First-principles data

We ran r2SCAN+rVV10 on AcS(10-10) (space group P-6m2) and found that its γ<sub>surf</sub> is 0.75 J m⁻².

We ran PBE on CsSc<sub>4</sub>Ru<sub>2</sub>Te(0 0 1) (space group P4/nmm) (alternative termination) and found that its γ<sub>surf</sub> is 0.29 J m⁻².

We ran r²SCAN on ordered SrGa<sub>1.5</sub>Al<sub>0.5</sub>(10-11) (space group P-6m2) and found that its γ<sub>surf</sub> is 1.00 J m⁻².

We ran r2SCAN+rVV10 on BaCdO<sub>2</sub>(1 0 2) (space group Pnma) and found that its γ<sub>surf</sub> is 1.01 J m⁻².